Calculated properties

* arsenic pentachloride (AsCl₅) (P6₃/mmc, hexagonal): HSE06+D3 computed band gap Eg 2.74 eV
* lithium tin hydride LiSnH (P2₁/m, monoclinic): BEEF-vdW formation energy from the elements -0.09 eV atom⁻¹